Within r2SCAN+rVV10, La3SnN (space group Pm-3m, cubic) is found to have a nearest-neighbour La–N distance of 2.54 angstrom and a nearest-neighbour La–Sn distance of 3.60 angstrom.
HfZrMoPd (space group P4mm, tetragonal) was studied in r2SCAN, where its nearest-neighbour Hf–Mo distance equals 2.84 angstrom, its nearest-neighbour Zr–Mo distance equals 2.84 angstrom and its nearest-neighbour Hf–Pd distance equals 2.89 angstrom.
Within r2SCAN, BaAgInGa2 (space group Imm2, orthorhombic) is found to have a nearest-neighbour Ag–Ga distance of 2.67 angstrom, a nearest-neighbour Ag–In distance of 2.79 angstrom and a nearest-neighbour Ba–Ga distance of 3.49 angstrom.
K2Ni2CrSe4 (space group C2/m, monoclinic) was studied in r2SCAN, where its nearest-neighbour Ni–Se distance equals 2.39 angstrom, its nearest-neighbour Cr–Se distance equals 2.58 angstrom and its nearest-neighbour K–Se distance equals 3.32 angstrom.
Within r2SCAN, Ca2LaAgS4 (space group P2/m) is found to have a nearest-neighbour Ca–S distance of 2.81 angstrom, a nearest-neighbour La–S distance of 2.86 angstrom and a nearest-neighbour Ag–S distance of 2.88 angstrom.
Within r2SCAN, Fe3RuAl4 (space group P4/mmm, tetragonal) is found to have a nearest-neighbour Fe–Al distance of 2.50 angstrom and a nearest-neighbour Ru–Al distance of 2.56 angstrom.
CsNaTcO4 (space group I-4, tetragonal) was studied in r2SCAN+rVV10, where its nearest-neighbour Tc–O distance equals 1.76 angstrom, its nearest-neighbour Na–O distance equals 2.25 angstrom and its nearest-neighbour Cs–O distance equals 3.07 angstrom.
Sc4CuAg2Al (space group R-3m, rhombohedral) was studied in r2SCAN, where its nearest-neighbour Sc–Cu distance equals 2.78 angstrom, its nearest-neighbour Sc–Ag distance equals 2.84 angstrom and its nearest-neighbour Sc–Al distance equals 2.97 angstrom.
Within r2SCAN+rVV10, KCuInCl5 (space group C2/c) is found to have a nearest-neighbour Cu–Cl distance of 2.27 angstrom, a nearest-neighbour In–Cl distance of 2.53 angstrom and a nearest-neighbour K–Cl distance of 3.06 angstrom.
CsSrVS4 (space group P21/m) was studied in r2SCAN+rVV10, where its nearest-neighbour V–S distance equals 2.13 angstrom, its nearest-neighbour Sr–S distance equals 2.99 angstrom and its nearest-neighbour Cs–S distance equals 3.50 angstrom.
Within r2SCAN+rVV10, Sr2CeS4 (space group Pbam, orthorhombic) is found to have a nearest-neighbour Ce–S distance of 2.66 angstrom and a nearest-neighbour Sr–S distance of 2.97 angstrom.
LiEu2Fe2N3 (space group C2/c, monoclinic) was studied in r2SCAN, where its nearest-neighbour Fe–N distance equals 1.86 angstrom, its nearest-neighbour Li–N distance equals 2.01 angstrom and its nearest-neighbour Eu–N distance equals 2.46 angstrom.
Sc6Fe5Al7 (space group P63/mcm) was studied in r2SCAN, where its shortest Fe–Fe distance equals 2.41 angstrom, its nearest-neighbour Fe–Al distance equals 2.53 angstrom and its nearest-neighbour Sc–Al distance equals 2.99 angstrom.
Within r2SCAN, La10In3Sb3 (space group P-62m, hexagonal) is found to have a shortest La–La distance of 3.15 angstrom, a nearest-neighbour La–Sb distance of 3.24 angstrom and a nearest-neighbour La–In distance of 3.25 angstrom.
Within r2SCAN, ZrIr3B2 (space group P6/mmm, hexagonal) is found to have a nearest-neighbour Ir–B distance of 2.18 angstrom and a shortest Zr–Zr distance of 3.04 angstrom.
Sr2ZnNbO6 (space group P2_1/c, monoclinic) was studied in r2SCAN, where its nearest-neighbour Nb–O distance equals 1.97 angstrom, its nearest-neighbour Zn–O distance equals 2.04 angstrom and its nearest-neighbour Sr–O distance equals 2.56 angstrom.